Calculated properties

Q: What does RPBE//rev-vdW-DF2 give for the CH2C + O → CHC + OH reaction with all species adsorbed on Ru(0001) (remark: not checked against measurements)?
A: The reaction energy at infinite separation of the adsorbed species is 0.72 eV.

Task: estimate the rev-vdW-DF2 result for scission of surface-bound MoH(CO)3 into surface-bound MoH(CO)2 and CO on Mo(110) (remark: this method puts whole depositions too far uphill).
Answer: reaction energy at infinite separation of the adsorbed species -0.17 eV

Q: What does RPBE//rev-vdW-DF2 give for the Si-transfer step from adsorbed SiSiSi to the Rh(111) surface, SiSiSi* → Si2* + Si* (remark: not checked against measurements; an adsorbate's atoms are at most weakly bonded to each other)?
A: The reaction energy at infinite separation of the adsorbed species is -0.06 eV.

Q: What does HSE06-D3(BJ)//r2SCAN+rVV10 give for the reaction SiH2* → Si* + H2(g) (elimination from an adsorbed fragment; the group's H leaves with one of its own H atoms) bridging the two atoms of one dimer (Ge and Ge) on otherwise H-covered Si(001)-2×1, with its top layer of Ge (2.36 nm² cell) (remark: not checked against measurements)?
A: The E_rxn to fully separated products is 1.56 eV, the pre-desorption reaction energy (to adsorbed products) is 1.51 eV and the ΔE_des of the gaseous product is 0.06 eV.

Task: estimate the rev-vdW-DF2//r2SCAN+rVV10 result for the reaction [C4H9O3P]H* + MoO2Cl2 → [C4H9O3P]MoO2Cl* + HCl at a full inhibitor layer of butylphosphonic acid (bound by BuPO3H2 + OH* → PC4H10O3* + H2O; 0.7 per nm²) on methylated amorphous SiO2 (a model of SiOCH), with 2.8 Si-CH3 and 1.4 OH per nm² (1.45 nm² cell) (remark: not checked against measurements; one patch of a glass that a learned potential made; the slab may have a lower form).
Answer: reaction energy to the fully separated products, referenced to the separated reactants -0.14 eV

Task: estimate the optB88-vdW//rev-vdW-DF2 result for the reaction SiBr3CH3* → SiBr3* + CH3* on Si-terminated hexagonal MoSi2(10-11) (remark: not checked against measurements; the surface itself rearranges).
Answer: reaction energy at infinite separation of the adsorbed species -0.32 eV

Task: estimate the RPBE//r2SCAN+rVV10 result for the etch step *NbBr2 + *Br → NbBr3(g) (the Nb is an adatom, and takes Br from the terrace) on Nb(110) with a terrace Br density of 3.3 per nm² (surface area of 1.23 nm² per cell) (remark: not checked against measurements).
Answer: energy change of the surface reaction up to the adsorbed products, without desorption 0.21 eV

Q: What does RPBE//r2SCAN+rVV10 give for the reaction O-H* + MoCl5 → O-MoCl4* + HCl (first ligand exchange) on hydroxylated m-HfO2(-111), OH_t = 2.3 nm⁻² and OH_br = 2.3 nm⁻² (t = terminal, br = bridging) (A = 1.31 nm² per surface cell) (remark: not checked against measurements; other bonds change too)?
A: The reaction energy with both reactants and products at infinite separation is -0.14 eV.